Computed values

PBEsol ΔSCF on r2SCAN+rVV10 geometries run on bare monoclinic-phase HfO2 (-111) substrate, Cl atom (bonded to Cl) of intact adsorbed Cl2, surface coverage 0.76 nm⁻² (remark: its lab check passed, but had no case like this; at best metastable, as a reacted form is lower; less sure, as electrons probably drifted into a level that the hole pulls down) finished: Cl 2p3/2 core-level binding energy (CLBE, from the surface's pre-adsorption vacuum level, aligned to one measured peak) = 205.17 eV